Calculated properties

Q: What does HSE06 give for Hf1 O2 (space group Pbcn) (+1.5% axial strain along [001] at fixed cross-section)?
A: The average nearest-neighbour interatomic distance is 2.043 angstrom, the minimum first-shell distance around Hf is 2.043 angstrom and the longest Hf–X distance (X = first-shell neighbor) is 2.148 angstrom.

Task: estimate the WC result for Ag1 In2 Ni2 Pd1 (space group Cmmm).
Answer: electronic density of states near the Fermi level (within about 0.2 eV) 0.600 states/eV per atom

Task: estimate the r2SCAN result for Cu1 Ge2 S1 Se2 (space group Imm2).
Answer: crystal density 5.836 g cm⁻³, average nearest-neighbour interatomic distance 2.609 angstrom, lattice parameter a 3.797 angstrom, b-axis lattice constant 5.280 angstrom, cell parameter along the c axis 11.32 angstrom and average nearest-neighbor distance at the 6-coordinate Cu site 2.636 angstrom

Q: What does r2SCAN give for Co1 Ge1 Ir1 V1 (space group P4mm)?
A: The electronic density of states near the Fermi level (within about 0.2 eV) is 1.126 states/eV per atom and the avg. Fermi velocity v_F is 2.221 10⁵ m/s.

Q: What does PBEsol give for Bi1 In1 S2 (space group C2/m)?
A: The electronic density of states near the Fermi level (within about 0.2 eV) is 0.144 states/eV per atom.

Task: estimate the PBEsol result for Bi1 Eu2 Sb2 (space group Immm) (-1% uniaxial deformation along [010]).
Answer: mean atomic volume 30 Å³/atom

Q: What does PBEsol give for Al3 Fe4 Mn1 (space group P4/mmm) (-1% uniaxial deformation along [001]) (remark: doubtful: the run may have ended in a false, metastable or unconverged electronic or spin state)?
A: The electronic density of states near the Fermi level (within about 0.2 eV) is 1.142 states/eV per atom, the electron spin polarization in an energy window around E_F is 17.98 %, the magnetocrystalline anisotropy energy (MAE, easy axis positive) is 0.005 meV per atom, the magnetocrystalline anisotropy energy density (positive for an easy axis) is 0.077 MJ/m³ and the orbital part of the moment on the most strongly magnetic element is 0.015 Bohr magnetons.

Q: What does PBEsol give for Ge2 O8 Ta1 Y1 (space group I4̄m2) (+4.5% axial strain along [001] at fixed cross-section)?
A: The average nearest-neighbour interatomic distance is 1.857 angstrom, the minimum first-shell distance around Y is 2.217 angstrom and the longest Y–X distance (X = first-shell neighbor) is 2.458 angstrom.

Q: What does PET-OMAD-S (machine-learned potential) give for Cd4 Hg1 S1 Te4 (space group R3m)?
A: The lowest q = 0 optical phonon frequency ν_opt (minus sign if imaginary) is 16.96 cm⁻¹.

Q: What does PET-OMat-S (machine-learned potential) give for Ag1 Al5 Co4 (space group P4/mmm)?
A: The modulus of rigidity (Hill average) is 77.14 GPa, the Young's modulus E in the Hill approximation is 196.3 GPa, the elastic constant C11 is 243.2 GPa, the elastic constant C12 is 99.00 GPa, the elastic constant C13 is 108.2 GPa and the elastic constant C33 is 184.5 GPa.

Task: estimate the r2SCAN result for C2 Hf3 Sc1 Te2 (space group P3̄m1) (P3̄m1 chemical order, 17% hetero-pairs).
Answer: crystal density 10.10 g cm⁻³, average nearest-neighbour interatomic distance 2.483 angstrom, lattice parameter a 3.524 angstrom and cell parameter along the c axis 26.29 angstrom

When As1 Ga1 (F-43m) is measured, the Young's modulus is 124 GPa. When As1 Ga1 (phase not stated) is measured, the shear modulus is 46.6 GPa (isotropic average).
Task: estimate the GFN1-xTB (tight binding) result for As1 Ga1 (space group P6₃/mmc).
Answer: modulus of rigidity (Hill average) 17.49 GPa, Young's modulus E in the Hill approximation 48.18 GPa, elastic constant C11 84.06 GPa, elastic constant C12 57.88 GPa, elastic constant C13 45.52 GPa and elastic constant C33 126.1 GPa

Q: What does PBEsol give for In2 Ni1 Pd1 (space group Pmm2) ((001) biaxial strain, ε = +0.5%)?
A: The calculated VBM–CBM gap is 0.0 eV.

Task: estimate the r2SCAN+rVV10 result for Al2 As1 In4 N5 (space group P3m1) (at the lattice parameters of In₄Ga₂N₅As).
Answer: average nearest-neighbour interatomic distance 2.075 angstrom and average nearest-neighbor distance at the 4-coordinate Al site 1.971 angstrom

Q: What does PET-OMat-S (machine-learned potential) give for La2PdCuGe2 (space group P-6m2)?
A: The elastic constant C44 is 26.86 GPa, the Hill-averaged Poisson ratio is 0.348, the polycrystalline P-wave velocity is 3.897 km s⁻¹, the transverse elastic wave velocity in the polycrystal is 1.883 km s⁻¹ and the Debye temperature from elastic constants is 222.4 K.

Task: estimate the optB88-vdW result for C₂H₄Sb₄ (space group P2₁/c) ((010) biaxial strain, ε = -1%).
Answer: electronic density of states near the Fermi level (within about 0.4 eV) 0.148 states/eV per atom